Task: estimate the r2SCAN meta-GGA result for HfSrP2 (R-3m).
Answer: rigidity modulus 58 GPa and elastic modulus 140 GPa